formula	system	functional	remark	result
mono-H-terminated Si(111), one H per top-layer Si	etch step (*Si)GeH2Cl + HF(g) + H2O(g) → *SiH + GeH2ClF(g) + H2O(g) (HF breaking the last Ge-Si back bond, with H2O as the proton's relay), 1.15 nm² slab cell	RPBE//r2SCAN+rVV10	not checked against measurements	co-adsorption energy of both molecules before reaction (negative if bound) -0.35 eV; reaction energy (from the separated reactants to the separated products) -0.35 eV; reaction energy (from the separated reactants to the adsorbed products, before desorption) -0.21 eV; desorption energy of both gaseous products -0.14 eV
α-cristobalite SiO$_2$(101) slab terminated with F at an areal density of 4.9 nm⁻²	etch step (*O)SiF3 + HF(g) + H2O(g) → *OH + H2O(g) + SiF4(g) (HF breaking the last Si-O back bond, with H2O as the proton's relay; once the site has reacted with 2 HF), A$_{cell}$ = 1.63 nm²	HSE06-D3(BJ)//r2SCAN+rVV10	not checked against measurements	co-adsorption energy of both molecules before reaction (negative if bound) -1.02 eV; reaction energy (from the separated reactants to the separated products) -0.10 eV; reaction energy (from the separated reactants to the adsorbed products, before desorption) -0.99 eV; desorption energy of both gaseous products 0.89 eV
amorphous Si$_2$N$_2$O surface bearing 1.7 NH$_2$ groups, 3.4 OH groups and 3.4 NH groups per square nanometer	etch step (*NH)2(*O)SiF + HF(g) + NH3(g) → (*NH)(*O)SiF2 + *NH2 + NH3(g) (HF breaking the Si-N back bond, with NH3 as the proton's relay), site: Si, initial bonds (Å): F 1.59, O 1.64, N 1.69, N 1.71, bond broken: 1.71 Å, cell area: 1.18 nm²	HSE06-D3(BJ)//r2SCAN+rVV10	not checked against measurements; one patch of a glass that a learned potential made; one site of one small amorphous model; the surface is metastable, as it has a lower form	co-adsorption energy of both molecules before reaction (negative if bound) -1.24 eV
chlorine-covered rutile TiO$_2$(110) with 2.6 on-top and 2.6 bridge-site Cl atoms per nm²	etch step *TiCl2 + *O + HF(g) + H2O(g) → *TiCl2-F + *O-H + H2O(g) (HF splitting its H-F bond over TiCl2 and O, with H2O as the proton's relay), site with one Ti initially coordinated to four O (1.83, 1.84, 1.96, 2.01 Å) and two Cl (2.47, 2.50 Å), 1.15 nm² surface cell	rev-vdW-DF2//r2SCAN+rVV10	not checked against measurements; includes the strain of a crowded layer; sensitive to the slab's thickness	co-adsorption energy of both molecules before reaction (negative if bound) -1.93 eV
hydroxylated monoclinic HfO$_2$($\bar{1}$11) (2.3 terminal OH nm⁻², 2.3 bridging OH nm⁻²)	etch step *Hf + *OH + HF(g) + H2O(g) → *Hf-F + H2O(g) + H2O(g) (HF turning OH into H2O, with H2O as the proton's relay), 1.31 nm² slab cell	rev-vdW-DF2//r2SCAN+rVV10	not checked against measurements	co-adsorption energy of both molecules before reaction (negative if bound) -2.00 eV; reaction energy (from the separated reactants to the separated products) -0.19 eV; reaction energy (from the separated reactants to the separated products, at the best site found) -0.52 eV; reaction energy (from the separated reactants to the adsorbed products, before desorption) -2.40 eV
(110) surface of germanium with every outermost atom terminated by a single hydrogen atom	etch step (*Ge)(*GeH)2GeH + HF(g) + NH3(g) → (*Ge)(*GeH)2GeF + H2(g) + NH3(g) (HF replacing H, with NH3 as the proton's relay), A$_{cell}$ = 1.36 nm²	rev-vdW-DF2//r2SCAN+rVV10	not checked against measurements	co-adsorption energy of both molecules before reaction (negative if bound) -0.88 eV; reaction energy (from the separated reactants to the separated products) -0.45 eV; reaction energy (from the separated reactants to the adsorbed products, before desorption) -0.78 eV; desorption energy of both gaseous products 0.33 eV
fluorinated α-Al2O3(0001), with 15.3 bridging F per nm²	etch step *AlF3 + *O + HF(g) + H2O(g) → *AlF3-F + *O-H + H2O(g) (HF splitting its H-F bond over AlF3 and O, with H2O as the proton's relay), A$_{cell}$ = 1.37 nm²	HSE06-D3(BJ)//r2SCAN+rVV10	not checked against measurements	co-adsorption energy of both molecules before reaction (negative if bound) -0.67 eV
fluorinated rutile SnO2(110), with 4.7 terminal F and 4.7 bridging F per nm²	etch step *SnF + *O + HF(g) + HF(g) → *SnF-F + *O-H + HF(g) (HF splitting its H-F bond over SnF and O, with a second HF as the proton's relay), 1.29 nm² cell	RPBE//r2SCAN+rVV10	not checked against measurements; sensitive to the slab's thickness	co-adsorption energy of both molecules before reaction (negative if bound) -0.10 eV